Crystal, Symmetry, Case, Method, Remark, Ionization potential (IP) [eV]
Rb2CdSnCl6, "R-3, No. 148", "(10-10)-oriented surface, 6.6-Å-thick slab", HSE06, -, 6.28
In2TeMoO8, Cmmm, "(010) surface, 10.4 Å film", HISS, -, 6.13
MgSnSb2, I-42d, "(110) surface, 6.9 Å film", LDA, -, 4.91
Ag2SnSe3, "Cmc2_1, No. 36", "(010)-oriented surface, 11.0-Å-thick slab", HSEsol, -, 5.98
Cs2PaF7, "C2/c, No. 15", "(001)-oriented surface, 7.0-Å-thick slab", HSE06, -, 9.07
LaSnSbO6, P312, "(11-20) surface, 10.7 Å film", HSE06, -, 7.96
pyrite PdN2, "Pa-3, No. 205", "(001)-oriented surface, 9.7-Å-thick slab", HSE06, -, 4.22
ordered WSe0.5Te1.5, "Cm, No. 8", "nanosheet, 3L", HSEsol, doubtful, 4.55
ordered Sb2S0.5Te2.5, "C2/m, No. 12", "nanosheet, 2L", N12-SX, -, 4.72
ordered Si0.5Ge0.25Sn0.25, "Ama2, No. 40", "(100)-oriented surface, 12.1 Å slab, dangling bonds saturated with H", rev-vdW-DF2, -, 4.56
SiTe, "Cmc2_1, No. 36", "nanosheet, 2L", r²SCAN+D4, -, 4.64
K4ThO4, "C2/m, No. 12", "(010)-oriented surface, 5.6-Å-thick slab", r2SCAN, -, 2.27
Rb2SnZn2Te4, "C2/m, No. 12", "(010)-oriented surface, 4.4-Å-thick slab", PBEsol, -, 4.28
CoSI, "C2/m, No. 12", "nanosheet, 1 ML", rev-vdW-DF2, -, 5.10
HfO2, Pbcn, "(010) surface, 11.4 Å film", r²SCAN+D3(BJ), -, 7.25
lithium azide (LiN3), C2/m, "(010) surface, 11.5 Å film", r²SCAN+rVV10, -, 6.02